## PbSnO2, sheet
PBE0@PBE results
remark: doubtful
valence band maximum below the vacuum level: 5.37 eV

## PdNi₃GeSi in P2₁/m, (010)-oriented surface, film thickness 7.5 Å
DFT (LDA) results
surface energy per unit area: 2.28 J/m^2